Computed values

With PBEsol on r2SCAN geometries, we obtain for the recoil ejection of O from the surface of bare hexagonal La2O3(0001) (outermost surface O, 3-fold coordinated to La, kicked straight out along the normal, lateral cell area 1.20 nm², 0 K) (remark: not checked against measurements; may be of another electronic state than r2SCAN's) an energy to remove a neutral O atom to infinity without relaxation of 10.26 eV.
Calculations on the recoil ejection of Br from the surface of rearranged form of bare monoclinic HfO2(001), then modified (O replaced by 2 Br: 2.8 per nm²) (kick along the outward normal to the Br atom, which has 1 Br-Hf bond to the surface and is outermost, 1.06 nm² cell at 0 K) with r²SCAN (remark: not checked against measurements) yield an energy to remove a neutral Br atom to infinity without relaxation of 5.02 eV.
With RPBE on r2SCAN geometries, we obtain for the recoil ejection of Ga(NH2) from the surface of GaN(10-10) fully terminated with NH2 on the top Ga atoms and H on the top N atoms, one per atom (whole Ga(NH2) group kicked along the outward surface normal, 3 Ga–N bonds to the surface, group's Ga atom 2.47 Å below the topmost atom, 0.99 nm² cell, 0 K) (remark: not checked against measurements) a single-point removal energy of neutral Ga(NH2) with no geometry optimization of 5.83 eV.
Calculations on the recoil ejection of F from the surface of fluorinated rutile GeO2(110), with 5.6 terminal F and 5.6 bridging F per nm² (outermost F atom with 1 F-Ge bond to the surface, recoil along the outward surface normal, 1.07 nm² cell, 0 K) with PBEsol on r2SCAN geometries (remark: not checked against measurements) yield an energy to remove a neutral F atom to infinity without relaxation of 4.99 eV.
Calculations on the recoil ejection of Mo from the surface of (100) surface of molybdenum, initially bare, with 2.5 fluorine atoms added per square nanometer (outward normal recoil of Mo (9 Mo-Mo, 1 Mo-F surface bonds, depth 1.70 Å below the top atom), cell area 0.79 nm², 0 K) with r2SCAN+rVV10 on r2SCAN geometries (remark: the same calculation in r2SCAN missed its lab check on differences between elements' cohesive energies) yield an energy to remove a neutral Mo atom to infinity without relaxation of 7.55 eV.
Calculations on the recoil ejection of ZrF from the surface of fluorinated (-111) surface of monoclinic ZrO2 with 18.0 fluorine atoms per square nanometer (kick away from the surface along its normal, on ZrF as a whole, 3 Zr-O and 4 Zr-F anchoring bonds, Zr 1.80 Å below the topmost atom, 1.33 nm² cell, 0 K) with r²SCAN (remark: not checked against measurements) yield a single-point removal energy of neutral ZrF with no geometry optimization of 19.89 eV.
Calculations on the recoil ejection of S from the surface of initially bare Cu(110), then modified (added S: 1.4 per nm²) (kick along the outward normal to the S atom, which has 5 S-Cu bonds to the surface and is outermost, 0.72 nm² cell at 0 K) with r2SCAN+rVV10 on r2SCAN geometries (remark: the same calculation in r2SCAN missed its lab check on differences between elements' cohesive energies) yield an energy to remove a neutral S atom to infinity without relaxation of 5.42 eV.
With r²SCAN, we obtain for the recoil ejection of Zn from the surface of amorphous InGaZnO4 with surface OH, after rearrangement (Zn atom 1.66 Å below the topmost atom, with 4 Zn-O bonds to the surface, recoil along the outward surface normal, 1.16 nm² cell, 0 K) (remark: not checked against measurements; a learned potential made the glass) an energy to remove a neutral Zn atom to infinity without relaxation of 8.35 eV.